r2SCAN with HSE06 band edges gives As on the Ga site (As_Ga) in orthorhombic Ga₂Al₂As₂O₉ (Pbam) (remark: further charges may be stable) a ZPL energy for electron capture by the +2 charge state of 2.78 eV, a dFC (electron capture, initial charge state +2) of 1.52 eV, a ⟨ħω⟩ (e⁻ capture, initial q = +2) of 53 meV, a lower bound to the Huang-Rhys S factor for electron capture at a centre in charge state +2 of 28.9, a classical barrier height Eb for radiationless electron capture at defect charge +2 of 0.26 eV and a peak photon energy emitted if electron capture by the +2 charge state is radiative of 1.26 eV. r2SCAN with HSE06 band edges gives a missing Ca atom (v_Ca) in orthorhombic CaGa₂S₄ (Fddd) (site multiplicity 8, Wyckoff letter b, coordinates 0.12, 0.12, 0.62) (remark: further charges may be stable) a ZPL energy for electron capture by the +2 charge state of 2.80 eV, a dFC (electron capture, initial charge state +2) of 1.21 eV, a ⟨ħω⟩ (e⁻ capture, initial q = +2) of 24 meV, a lower bound to the Huang-Rhys S factor for electron capture at a centre in charge state +2 of 50.4, a classical barrier height Eb for radiationless electron capture at defect charge +2 of 0.52 eV and a peak photon energy emitted if electron capture by the +2 charge state is radiative of 1.59 eV. r2SCAN+rVV10 with HSE06 band edges gives Te vacancy in Ag2Al2TeSe3 (C2) a zero-phonon line (ZPL) for hole capture at q = -1 of 1.53 eV, an E_rel (h⁺ capture at q = -1) of 0.27 eV, an average phonon energy for hole capture in charge state -1 of 23 meV, a classical nonradiative hole-trapping barrier (defect charge -1 before capture) of 1.47 eV, a vertical emission energy for radiative hole capture by the -1 state of 1.26 eV and an emission FWHM at 300 K for hole capture in charge state -1 of 0.29 eV. r2SCAN with HSE06 band edges gives a missing O atom (v_O) in tetragonal BaSr₂AlO₄F (I4/mcm) a zero-phonon line (ZPL) for hole capture at q = 0 of 3.35 eV, an E_rel (h⁺ capture at q = 0) of 1.01 eV, an average phonon energy for hole capture in charge state 0 of 57 meV, a lower bound on the Huang–Rhys factor S for hole capture in charge state 0 of 17.7, a classical nonradiative hole-trapping barrier (defect charge 0 before capture) of 1.35 eV and a vertical emission energy for radiative hole capture by the 0 state of 2.34 eV. r2SCAN with HSE06 band edges gives a missing O atom (v_O) in monoclinic Al₄GeO₈ (C2/m) (4i position, fractional coordinates 0.36, 0, 0.54) (remark: further charges may be stable) a zero-phonon line (ZPL) for hole capture at q = 0 of 3.71 eV, an E_rel (h⁺ capture at q = 0) of 1.90 eV, an average phonon energy for hole capture in charge state 0 of 62 meV, a classical nonradiative hole-trapping barrier (defect charge 0 before capture) of 0.43 eV, a vertical emission energy for radiative hole capture by the 0 state of 1.81 eV and an emission FWHM at 300 K for hole capture in charge state 0 of 0.88 eV. hybrid DFT (HSE06) gives a Ni dopant on a Zr site (Ni_Zr) in 1T-ZrS₂ (P-3m1) (remark: further charges may be stable) a ZPL energy for electron capture by the -1 charge state of 1.07 eV, a dFC (electron capture, initial charge state -1) of 0.58 eV, a ⟨ħω⟩ (e⁻ capture, initial q = -1) of 30 meV, a lower bound to the Huang-Rhys S factor for electron capture at a centre in charge state -1 of 19.2, a classical barrier height Eb for radiationless electron capture at defect charge -1 of 0.10 eV and a peak photon energy emitted if electron capture by the -1 charge state is radiative of 0.49 eV. r2SCAN with HSE06 band edges gives a N dopant on an O site (N_O) in normal spinel MgAl₂O₄ a ZPL energy for electron capture by the 0 charge state of 4.28 eV, a dFC (electron capture, initial charge state 0) of 1.32 eV, a ⟨ħω⟩ (e⁻ capture, initial q = 0) of 79 meV, a lower bound to the Huang-Rhys S factor for electron capture at a centre in charge state 0 of 16.6, a classical barrier height Eb for radiationless electron capture at defect charge 0 of 1.65 eV and a peak photon energy emitted if electron capture by the 0 charge state is radiative of 2.96 eV. r2SCAN with HSE06 band edges gives La on Sr's site in Sr2BiV3O11 (P-1) (site 2i at 0.15 0.25 0.48) (remark: further charges may be stable) a zero-phonon line (ZPL) for hole capture at q = 0 of 2.96 eV, an E_rel (h⁺ capture at q = 0) of 1.01 eV, an average phonon energy for hole capture in charge state 0 of 72 meV, a lower bound on the Huang–Rhys factor S for hole capture in charge state 0 of 14.0, a classical nonradiative hole-trapping barrier (defect charge 0 before capture) of 0.93 eV and a vertical emission energy for radiative hole capture by the 0 state of 1.94 eV.